Simulation summary

r²SCAN ΔSCF on r²SCAN+rVV10 geometries gives an F atom (bonded to Cl, and to Hf of the surface) of intact adsorbed ClF3 on amorphous HfO2 surface at a coverage of 6.7 OH per nm² (coverage 0.84 per nm²) (remark: its lab check passed, but had no case like this; one small patch, and a learned potential made the glass; at best metastable, as a reacted form is lower; less sure, as electrons probably drifted into a level that the hole pulls down) a core-level F 1s binding energy (from the vacuum level of the adsorbate-free surface, calibrated to one measured line) of 689.05 eV. HSE06 ΔSCF on r²SCAN+rVV10 geometries predicts that a surface F atom (bonded to O of the adsorbate; 1.4 Å above the adsorbate-free surface's top heavy atom) beside reacted atomic O (turned into FO (with F from the slab, on Al)) on fluorinated alpha-Al2O3(0001) with 15.3 × 10¹⁴ bridging F atoms/cm² (coverage 0.73 per nm²) (remark: its lab check passed, but had no case like this; other products may be lower; less sure, as electrons probably drifted into a level that the hole pulls down) has a core-level F 1s binding energy (from the vacuum level of the adsorbate-free surface, calibrated to one measured line) of 693.08 eV. HSE06 ΔSCF on r²SCAN+rVV10 geometries gives an F atom (bonded to C of the surface; accepting an H bond from O) of reacted XeF2 (split into Xe (with no bond to the surface), F (on Si) and CH3F (with CH3 from the slab, with no bond to the surface)) on silylated SiO2 (α-cristobalite, (101) face) with 2.4 –OSi(CH₃)₃ and 2.4 residual OH per nm² (coverage 0.61 per nm²) (remark: its lab check passed, but had no case like this; one of several forms of this termination; other products may be lower) a core-level F 1s binding energy (from the vacuum level of the adsorbate-free surface, calibrated to one measured line) of 691.57 eV. HSE06 ΔSCF on r²SCAN+rVV10 geometries predicts that an F atom (in ClF, which has no bond to the surface; bonded to Cl; accepting an H bond from N) of reacted ClF3 (split into ClF2 (with no bond to the surface) and F (on N)) on β-Si3N4 (0001) with surface densities of 6.0 nm⁻² for NH2 and 6.0 nm⁻² for NH (coverage 0.67 per nm²) (remark: its lab check passed, but had no case like this; other products may be lower; less sure, as electrons probably drifted into a level that the hole pulls down) has a core-level F 1s binding energy (from the vacuum level of the adsorbate-free surface, calibrated to one measured line) of 688.40 eV. r²SCAN ΔSCF on r²SCAN+rVV10 geometries predicts that an F atom (bonded to Mo; one of 4 alike) of intact adsorbed MoF6 on Ir(111) surface with a 1/4 ML (2×2) oxygen overlayer in fcc hollow sites (coverage 0.98 per nm²) (remark: its lab check passed, but had no case like this; partly dissociated, with a bond stretched by over 18%; a bond of the surface opens) has a core-level F 1s binding energy (from the Fermi level, calibrated to one measured line) of 682.93 eV. PBEsol ΔSCF on r²SCAN+rVV10 geometries gives an F atom (in C5H2F6O2; bonded to C; one of 6 alike) of reacted hexafluoroacetylacetone (enol) (inserted into a surface Si-Si bond) on Si(100)-(2×1), with one OH and one H on each dimer, and every OH on the same side of the row (coverage 0.85 per nm²) (remark: its lab check passed, but had no case like this; other products may be lower) a core-level F 1s binding energy (from the vacuum level of the adsorbate-free surface, calibrated to one measured line) of 692.18 eV. PBEsol ΔSCF on r²SCAN+rVV10 geometries gives an F atom (bonded to Ga; one of 3 alike) of gaseous gallium trifluoride (GaF3) (isolated molecule) (remark: its lab check passed, but lacked some of these elements) a core-level F 1s binding energy (from the vacuum level, calibrated to one measured line) of 692.83 eV and a core-level F 1s binding-energy shift (relative to F bonded to H in gaseous HF) of -1.48 eV. HSE06 ΔSCF on r²SCAN+rVV10 geometries predicts that an F atom (bonded to Al of the surface; F-surface Al 1.68 Å) of reacted SF6 (split into F3S (on N) and 3 × F (on Al)) on clean AlN(10-10) surface (coverage 1.08 per nm²) (remark: its lab check passed, but had no case like this; other products may be lower) has a core-level F 1s binding energy (from the vacuum level of the adsorbate-free surface, calibrated to one measured line) of 688.55 eV. PBEsol ΔSCF on HSE06 geometries predicts that an added F atom (bonded to 2 Al at 1.83 to 1.98 Å with an angle of 134°; 0.1 Å into the amorphous Al2O3 from the interface) at an O vacancy with added 2 F (charge 0; 0.5 Å into the amorphous Al2O3 from the interface) in a stack of amorphous InGaZnO4 with an amorphous Al2O3 overlayer (remark: atoms' shifts narrowly missed their lab check; one small model of the interface; includes a wider rearrangement of the stack; atoms move off their sites) has a core-level F 1s binding energy (from the valence band maximum of amorphous InGaZnO4, calibrated to one measured line) of 684.18 eV. r²SCAN ΔSCF on r²SCAN+rVV10 geometries predicts that an F atom (bonded to C; F-C 1.35 Å; one of 3 alike) of intact adsorbed hexafluoroacetylacetone (enol) on clean Ru(0001) (coverage 0.99 per nm²) (remark: its lab check passed, but had no case like this) has a core-level F 1s binding energy (from the Fermi level, calibrated to one measured line) of 687.16 eV. PBEsol ΔSCF on r²SCAN+rVV10 geometries predicts that an F atom (in F6Mo; bonded to Mo, and to Ta of the surface; one of 4 alike) of reacted MoF6 (split into F5Mo (on N and Ta) and F (on Ta)) on bare cubic TaN(100), distorted (coverage 0.65 per nm²) (remark: its lab check passed, but had no case like this; the thin slab distorts; the surface is metastable, as it has a lower form; the slab is probably too thin, so it may be 0.4 eV off; other products may be lower) has a core-level F 1s binding energy (from the Fermi level, calibrated to one measured line) of 684.81 eV. PBEsol ΔSCF on HSE06 geometries gives an added F atom (bonded to 1 Si at 1.57 Å; 3.3 Å into the amorphous SiO2 from the interface at the Si face (0001) of 4H-SiC) at an O dangling bond (backed by one Si) with F in place of the O (charge 0; 3.3 Å into the amorphous SiO2 from the interface at the Si face (0001) of 4H-SiC) in a stack of SiO2 on the (0001) and (000-1) surfaces of 4H-SiC (remark: atoms' shifts narrowly missed their lab check; one small model of the interface) a core-level F 1s binding energy (from the valence band maximum of 4H-SiC, calibrated to one measured line) of 685.45 eV. RPBE ΔSCF on r²SCAN+rVV10 geometries gives an F atom (bonded to Mo, and to Ru of the surface) of intact adsorbed MoF6 on clean RuAl(110) surface (coverage 1.00 per nm²) (remark: its lab check passed, but had no case like this; partly dissociated, with a bond stretched by over 18%; at best metastable, as a reacted form is lower) a core-level F 1s binding energy (from the Fermi level, calibrated to one measured line) of 684.26 eV. r²SCAN ΔSCF on r²SCAN+rVV10 geometries gives an F atom (bonded to 3 Co of the surface) of reacted MoF6 (split into F5Mo (on Co) and F (on Co)) on clean Co(0001) (coverage 1.19 per nm²) (remark: its lab check passed, but had no case like this; other products may be lower) a core-level F 1s binding energy (from the Fermi level, calibrated to one measured line) of 683.67 eV. RPBE ΔSCF on r²SCAN+rVV10 geometries predicts that an F atom (bonded to 3 Mo of the surface) of adsorbed atomic F on clean Mo(110) (coverage 0.89 per nm²) (remark: its lab check passed, but had no case like this) has a core-level F 1s binding energy (from the Fermi level, calibrated to one measured line) of 684.59 eV. RPBE ΔSCF on r²SCAN+rVV10 geometries gives an F atom (bonded to C, and to Ti of the surface; F-C 1.57 Å, F-surface Ti 2.10 Å; one of 2 alike) of intact adsorbed hexafluorobutadiene on bare C54-TiSi2(001) (coverage 0.64 per nm²) (remark: its lab check passed, but had no case like this; the thin slab distorts; the surface is metastable, as it has a lower form; at best metastable, as a reacted form is lower) a core-level F 1s binding energy (from the Fermi level, calibrated to one measured line) of 685.47 eV. PBEsol ΔSCF on r²SCAN+rVV10 geometries predicts that an F atom (bonded to Si of the surface) of reacted WF6 (split into F5W (on Si) and F (on Si)) on bare NiSi (010) substrate (Pnma axes, b < a, c) (coverage 0.89 per nm²) (remark: its lab check passed, but had no case like this; the thin slab distorts; the surface is metastable, as it has a lower form; other products may be lower) has a core-level F 1s binding energy (from the Fermi level, calibrated to one measured line) of 685.01 eV. RPBE ΔSCF on r²SCAN+rVV10 geometries predicts that an F atom (bonded to C) of intact adsorbed CF3COOH on bare TiN(100) (coverage 0.86 per nm²) (remark: its lab check passed, but had no case like this; at best metastable, as a reacted form is lower; the hole is probably overscreened in this small cell) has a core-level F 1s binding energy (from the Fermi level, calibrated to one measured line) of 689.38 eV. HSE06 ΔSCF on r²SCAN+rVV10 geometries predicts that an F atom (no bond to the surface; accepting an H bond from O) of reacted NF3 (split into FNO (with O from the slab, with no bond to the surface), F (on Ga and Zn) and F (on Ga)) on amorphous InGaZnO4 surface at a coverage of 6.9 OH per nm² (coverage 0.86 per nm²) (remark: its lab check passed, but had no case like this; one small patch, and a learned potential made the glass; the surface is metastable, as it has a lower form; other products may be lower; less sure, as electrons probably drifted into a level that the hole pulls down) has a core-level F 1s binding energy (from the vacuum level of the adsorbate-free surface, calibrated to one measured line) of 689.10 eV.